Calculated properties

Within PET-OMAD-S (machine-learned potential), RhPSe (space group P2<sub>1</sub>3, cubic) is found to have a formation energy per atom of -0.72 eV/atom.

Within PET-OMat-S (machine-learned potential), Sb<sub>3</sub>GaN<sub>2</sub>As<sub>2</sub> (space group Cmm2, orthorhombic) is found to have a formation energy per atom of 0.37 eV/atom.

Within r²SCAN, YNiGa<sub>2</sub> (space group R-3m, rhombohedral) is found to have a formation energy per atom of -0.64 eV/atom.

Within GGA-PBEsol, Ca<sub>8</sub>Zn<sub>3</sub>Ag (space group P422, tetragonal) is found to have a formation energy per atom of -0.16 eV/atom.

CuNiGe<sub>4</sub> (space group R-3m, rhombohedral) was studied in RPA@r2SCAN, where its formation energy per atom equals 0.08 eV/atom.

Within r2SCAN+SOC, SnGeBi2Te5 (space group R3m) (remark: doubtful: it includes the strain energy of another functional's geometry) is found to have a formation energy per atom of -0.15 eV/atom.

Within HSE, BaGa<sub>3</sub>Cd (space group I4mm, tetragonal) is found to have a formation energy per atom of -0.40 eV/atom.

Within GGA-PBEsol, NbWMo<sub>2</sub>Si<sub>8</sub> (space group P4/mmm, tetragonal) is found to have a formation energy per atom of -0.55 eV/atom.

KRhO<sub>2</sub> (space group P6<sub>3</sub>/mmc, hexagonal) was studied in GGA-PBEsol, where its formation energy per atom equals -1.09 eV/atom.

HfNb<sub>2</sub>VN<sub>4</sub> (space group P3m1, trigonal) was studied in r2SCAN+SOC, where its formation energy per atom equals -1.35 eV/atom.

W<sub>3</sub>Ag (space group Pm-3m, cubic) was studied in GGA-PBEsol, where its formation energy per atom equals 0.50 eV/atom.

HgSbO<sub>2</sub>F (space group P2<sub>1</sub>/m, monoclinic) was studied in DFT-LDA (remark: doubtful: it includes the strain energy of another functional's geometry), where its formation energy per atom equals -1.40 eV/atom.